Formula & Symmetry & Method & Result \\
\hline
cubic W$_{3}$Fe$_{3}$C & Fd-3m, No. 227 & DFT-r2SCAN & magnetic polarization J 1.02 T; spin polarization at the Fermi level 6 % \\
monoclinic Ni$_{5}$Rh$_{4}$Cu & C2/m, No. 12 & DFT-r2SCAN & magnetic polarization J 0.74 T; spin polarization at the Fermi level -61 % \\
hexagonal LaRh$_{2}$Al$_{3}$ & P6/mmm, No. 191 & DFT-r2SCAN & magnetic polarization J 0.056 T; spin polarization at the Fermi level 31 % \\
monoclinic Cs$_{3}$CeAc$_{2}$O$_{6}$ & C2/m, No. 12 & r2SCAN+U & magnetic polarization J 0.044 T \\
orthorhombic Ba$_{12}$InSi$_{5}$ & Immm, No. 71 & DFT-r2SCAN & magnetic polarization J 0.015 T; spin polarization at the Fermi level -65 % \\
tetragonal Ni$_{15}$CuGe$_{4}$ & P4/mmm, No. 123 & DFT-r2SCAN & magnetic polarization J 0.18 T; spin polarization at the Fermi level -69 % \\
monoclinic K$_{4}$NpPu$_{3}$O$_{12}$ & C2/m, No. 12 & DFT-r2SCAN & magnetic polarization J 0.34 T \\
monoclinic RbFeRuCl$_{6}$ & C2, No. 5 & r2SCAN+U+rVV10 & magnetic polarization J 0.23 T \\
Y2Ni15Cu2 & R-3m & DFT-r2SCAN & magnetic polarization J 0.34 T; spin polarization at the Fermi level -71 % \\
orthorhombic BaLaNi$_{10}$ & Pmmm, No. 47 & DFT-r2SCAN & magnetic polarization J 0.28 T; spin polarization at the Fermi level -64 % \\
monoclinic Ca$_{2}$CrTiO$_{6}$ & P2$_{1}$/c, No. 14 & r2SCAN+U & magnetic polarization J 0.22 T \\
tetragonal CoMnS$_{2}$ & P-4m2, No. 115 & r2SCAN+rVV10 & magnetic polarization J 0.31 T; spin polarization at the Fermi level 100 % \\
monoclinic Ba$_{2}$LaTeO$_{6}$ & C2/m, No. 12 & DFT-r2SCAN & magnetic polarization J 0.038 T; spin polarization at the Fermi level 19 % \\
orthorhombic Fe$_{2}$Co$_{3}$Zn & Cmmm, No. 65 & DFT-r2SCAN & magnetic polarization J 1.81 T; spin polarization at the Fermi level -29 % \\
monoclinic BaNiPuO$_{6}$ & P2$_{1}$/c, No. 14 & r2SCAN+U & magnetic polarization J 0.084 T \\
tetragonal Ni$_{14}$AlSb & P4/mmm, No. 123 & DFT-r2SCAN & magnetic polarization J 0.50 T; spin polarization at the Fermi level -78 % \\
cubic CrPSe & P2$_{1}$3, No. 198 & DFT-r2SCAN & magnetic polarization J 0.65 T \\
orthorhombic Y$_{2}$CuN & Cmcm, No. 63 & DFT-r2SCAN & magnetic polarization J 0.046 T; spin polarization at the Fermi level -47 % \\
K4MnRu4(CO3)8·8H2O & P-1 & r2SCAN+U+rVV10 & magnetic polarization J 0.18 T \\
tetragonal Y$_{5}$Ir$_{2}$Ga & I4/mcm, No. 140 & DFT-r2SCAN & magnetic polarization J 0.028 T; spin polarization at the Fermi level 11 % \\
tetragonal ScVGe & P4/nmm, No. 129 & DFT-r2SCAN & magnetic polarization J 0.14 T; spin polarization at the Fermi level 36 % \\
orthorhombic Sr$_{2}$GdO$_{4}$ & Pbam, No. 55 & DFT-r2SCAN & magnetic polarization J 0.62 T; spin polarization at the Fermi level 100 % \\
monoclinic ordered Ba$_{2}$Sn$_{0.5}$Ge$_{0.5}$ & C2/c, No. 15 & DFT-r2SCAN & magnetic polarization J 0.027 T; spin polarization at the Fermi level 68 % \\
Mn2RhO6 & P-31m & r2SCAN+U+rVV10 & magnetic polarization J 0.60 T \\